Simulation summary

| Compound | Space group | System | Functional | Remark | Result |
|---|---|---|---|---|---|
| 3R-MoS2 | R3m | interstitial Cl, with the pure elements as reservoirs | hybrid DFT (HSE06) | a lower state may be missing; not checked against measurements | formation energy with Fermi level in mid gap 3.30 eV; most stable charge with Fermi level in mid gap 1 e; formation energy with Fermi level at valence band top (charge +1) 2.63 eV; formation energy with Fermi level at valence band top (charge -1) 4.01 eV |
| polar o-HfO2 with 6.25% of the cations replaced by Sr and 3.12% of the O sites left vacant as compensation | - | stress-free cell, one SQS of composition Hf30Sr2O62, uniform +P to -P reversal, polar ↔ spacer layers | r²SCAN+rVV10 | the band's highest image may be no saddle | volume per cation site (at the transition state) 33.81 Å³; computed band gap (at the transition state) 4.48 eV |
| clean Mo(110) surface | - | reaction Mo(PhEt)2 → Mo(PhEt)* + PhEt* (Mo(PhEt)2 = bis(ethylbenzene)molybdenum) at a full inhibitor layer of bis(dimethylamino)dimethylsilane (bound by SiMe2(NMe2)2 → SiC6H17N2* + ½ H2; 2.0 per nm²), 1.54 nm² periodic slab, gas held at 10 Pa | transition-state theory on r²SCAN+rVV10 | not checked against measurements; a by-product's leaving isn't counted; a higher saddle may lie on the way; a structure isn't fully relaxed; from a constrained structure, not a true saddle; the inhibitors move aside, over an unknown barrier; with estimated vibrations | log10 of the net rate per site in s⁻¹, ignoring competing reactions (150 °C) -34.6; log10 of the net rate per site in s⁻¹, ignoring competing reactions (250 °C) -28.2; log10 of the net rate per site in s⁻¹, ignoring competing reactions (350 °C) -23.8 |
| clean α-Al2O3(0001) slab | - | N atom (bonded to 2 H and N, and to Al of the surface) of intact adsorbed N2H4, adsorbate coverage of 0.73 per nm² | PBEsol ΔSCF on r²SCAN+rVV10 geometries | not checked against measurements | core-level N 1s binding-energy shift (relative to N bonded to 2 H and N in gaseous N2H4) 1.18 eV |
| Ru2Si | Pnma | Ru-site Cl, 4c Ru position, closest atom Si at 2.45 Å | DFT (r2SCAN) | not checked against measurements | formation energy relative to that of Cl's most stable site (extreme Ru-rich limit, where a native defect costs no energy) 0.88 eV; formation energy relative to that of Cl's most stable site (extreme Si-rich limit, where a native defect costs no energy) 0.00 eV; formation energy relative to that of Cl's most stable site (chemical potentials midway between their two extremes) 0.00 eV |
| amorphous InGaZnO4 of low density (4.75 g/cm³) | - | O atom (neighbours Zn at 1.87 Å (which has 3 O), Zn at 1.95 Å (4 O), Ga at 2.04 Å (3 O); 2.96 Å from the defect) at an O vacancy (charge 0; the missing O was bonded to 1 In and 2 Ga; nearest metals Ga at 1.5 Å, In at 1.9 Å, Ga at 2.7 Å, Zn at 3.2 Å and Zn at 3.3 Å) | HSE06 on r²SCAN geometries | such values missed their lab check; a learned potential made the glass | quadrupole coupling C_Q of ¹⁷O 3.34 MHz; field-gradient asymmetry η 0.61 |
| isolated neutral Kr–Cs atom pair | - | lowest state found, impact parameter b = 0, vs. Ecm | scalar-relativistic Hartree-Fock | not checked against measurements | distance of closest approach (at 1000 eV) 0.700 Å; distance of closest approach (at 3000 eV) 0.4899 Å |
| gas-phase dissociation HfCp2(NH2)2⁺ → HfCp2(NH2) + NH2⁺ | - | - | ωB97M-V//ωB97X-D3(BJ) | not checked against measurements | dissociation energy at 0 K 7.60 eV |
| isolated neutral Li–Mo atom pair | - | lowest-energy state found, with respect to the isolated atoms | scalar-relativistic r²SCAN | not checked against measurements | interaction energy (1.4 Å apart) 6.329 eV; interaction energy (1.5 Å apart) 4.704 eV; interaction energy (1.6 Å apart) 3.448 eV; interaction energy (1.8 Å apart) 1.638 eV; interaction energy (2 Å apart) 0.522 eV; interaction energy (2.2 Å apart) -0.152 eV |
| a-TiO2 (4.1 OH/nm²) | - | reaction [C5H5N]H* + Hf(NMe2)4 → [C5H5N]Hf(NMe2)3* + HNMe2 (Hf(NMe2)4 = tetrakis(dimethylamido)hafnium) at a full inhibitor layer of pyridine (bound by pyridine + H* → C5H6N*; 1.4 per nm²), 1.46 nm² periodic slab, gas held at 10 Pa | transition-state theory on optB88-vdW//r²SCAN+rVV10 | not checked against measurements; a lower path may exist; from a constrained structure, not a true saddle; one patch of a glass that a learned potential made; the reference layer relaxed to a lower form; the top may be a constrained point on the way into the layer; with estimated vibrations | log10 of the rate constant of the reaction from the adsorbed state in s⁻¹ (250 °C) 5.0 |
| MoSi2(10-11) surface reaction SiIOH* → SiOH* + I* (hexagonal crystal structure, Si-terminated slab) | - | - | harmonic transition-state theory on optB88-vdW//rev-vdW-DF2 | the same calculation in rev-vdW-DF2 missed its lab check on barriers; the surface itself rearranges; the saddle has no imaginary mode on a rigid slab; the barrier may be too low, as DFT didn't follow the whole path | log10 of the backward rate constant in s⁻¹ (300 °C, per site at unit coverages) 5.8 |
| NiCl2 in its bulk form | R-3m | etch reaction NiCl2(s) + Hhfac(g) → NiCl(hfac)(g) + HCl(g) | HSE06-D3(BJ)//r²SCAN+rVV10 | only r2SCAN+rVV10 has a lab check's verdict | overall reaction energy per atom removed 2.33 eV |
| (10-10) 180° domain wall in R3c LiNbO3 | - | X DW, -3% biaxial strain ⊥ Ps | r²SCAN+rVV10 | - | mean bond length of Li (inside a domain) 2.073 Å; mean bond length of Nb (inside a domain) 1.995 Å; mean bond length of Li (at the wall) 2.087 Å; mean bond length of Nb (at the wall) 1.983 Å; mean bond length of Li (at the moving wall's transition state) 2.071 Å; mean bond length of Nb (at the moving wall's transition state) 1.982 Å |
| dissociation of adsorbed BNB into adsorbed BN and B on Ir(211) | - | - | rev-vdW-DF2 | this method missed its lab check | activation barrier from the adsorbed reactant 1.23 eV |
| amorphous SiO2 with 4.1 OH per nm², carrying the product of O-H* + MoO2Br2 → O-MoO2Br* + HBr | - | H2 adsorbed, 1.45 nm² cell, gas at 10 Pa | transition-state theory on optB88-vdW//r²SCAN+rVV10 | not checked against measurements; one patch of a glass that a learned potential made; the slab has a lower form | log10 of the equilibrium fractional coverage by the intact molecule, ignoring reactions (250 °C) -7.1 |
| the aqueous cleavage of the Si-N bond of Si(OH)3-N(SiH3)2 (a cluster model of silicon nitride) by acid hydrolysis with H3O⁺ | - | 3 further explicit waters, etchant at 1 mol/L, associative path | LC-ωPBE-D3(BJ)/SMD//B3LYP-D4 | this method missed its lab check | Gibbs energy of the reactant complex relative to the separated reactants (25 °C) 31.4 kJ/mol; Gibbs energy of the first transition state relative to the separated reactants (Si-O forms, 25 °C) 74.6 kJ/mol; Gibbs energy of the intermediate relative to the separated reactants (adduct, 25 °C) 56.5 kJ/mol; Gibbs energy of the second transition state relative to the separated reactants (Si-N breaks and H transfer, 25 °C) 61.8 kJ/mol; Gibbs energy of the product complex relative to the separated reactants (25 °C) 6.3 kJ/mol |
| reaction Ru(EtCp)(dmpd)* + O* → Ru(cyclo[C(CH2CH3)CCHCHCH])(dmpd)* + OH* on Ru(10-15) | - | dmpd: 2,4-dimethylpentadienyl | rev-vdW-DF2 | the barrier may be far too high, as the path may not begin at the reactant's lowest pose | C-H distance in the transition state (breaking bond) 1.40 Å; H-O distance in the transition state (forming bond) 1.30 Å; magnitude of the transition state's imaginary frequency (rigid slab) 1500 cm-1; net Bader charge on the adsorbate in the transition state -1.38 e; zero-point correction to the forward barrier -0.26 eV |
| TiN (100), bare | - | reaction Ru(tmm)(CO)3 → Ru(tmm)(CO)2* + CO* (Ru(tmm)(CO)3 = tricarbonyl(trimethylenemethane)ruthenium) at a full inhibitor layer of bis(dimethylamino)dimethylsilane (bound by SiMe2(NMe2)2 → SiC4H12N* + C2H6N*; 1.1 per nm²), 1.78 nm² periodic slab, gas held at 10 Pa | transition-state theory on rev-vdW-DF2//r²SCAN+rVV10 | not checked against measurements; its electronic state is in doubt; no saddle was found; the products lie above the transition state; with estimated vibrations | log10 of the forward rate per site in s⁻¹, ignoring the reverse reaction (250 °C) -5.0 |
| (Y_Hf, V_O) defect pair at the 180° domain wall parallel to (010) in the polar orthorhombic Pca2₁ phase of HfO2 | - | Pbca-type wall reversing the tetragonal pattern but keeping polar-layer registry, q = +1 complex involving a 3-coordinate O site, at (0, 0, 0) and (0.25, -0.25, 0.25) in the paraelectric parent cell, one per 53 Å² of wall | r²SCAN on r²SCAN+rVV10 geometries | not checked against measurements; uncorrected for its images' field, which can attract the wall | binding energy to the wall (positive if they attract) 0.029 eV; size of its energy difference between the two domains 0.000 eV |
| Si (silicon) | P63/mmc | I3 (T2) fault on the (0001) plane | HSE06 on r²SCAN geometries | not checked against measurements | fault energy -79.0 mJ/m² |
| Cl-covered Al(111) at a coverage of 3.6 Cl atoms/nm², starting from the clean surface | - | removal of one surface atom as AlCl3(g), cell area 0.83 nm² | rev-vdW-DF2//r²SCAN+rVV10 | not checked against measurements; a rebuilt layer, which a real surface needn't reach; an upper bound | removal energy (at the easiest site found, with any ligands taken from the surface) 1.20 eV |
| the Al vacancy on Sc-terminated C15 Al2Sc(100) | - | ideal cut, lowest-energy termination | RPBE | not checked against measurements; its lowest form is Sc vacancy plus Sc on Al's site; may include the magnetism of the slab's underside; uses lower magnetic states in which it wasn't relaxed; this ideal face wouldn't be stable in equilibrium | effective formation energy (against the bulk, stoichiometric crystal at 300 °C) 0.40 eV |
| amorphous ternary oxide containing indium and zinc in a mole ratio of 1 to 1 | - | In atom (bonded to 6 O; 3.78 Å from the defect) at interstitial H (charge -1; as H on metal; nearest metals In at 2.0 Å, In at 2.0 Å, Zn at 2.8 Å, In at 2.9 Å and In at 3.8 Å) | DFT (r2SCAN) | such values missed their lab check, which had only other elements; a learned potential made the glass; usually not the lowest form at this charge; the sign means little, as η is near 1 | quadrupole coupling C_Q of ¹¹⁵In 249 MHz; field-gradient asymmetry η 0.98 |
| aqueous-phase [MoF4(OH)(H2O)]− | - | octahedral triplet, two unpaired electrons | B3LYP-D4/C-PCM with no outer waters | - | O-H bond length of the most positive H 0.973 Å; zero-point energy 119.1 kJ/mol; coordination number of Mo 6 |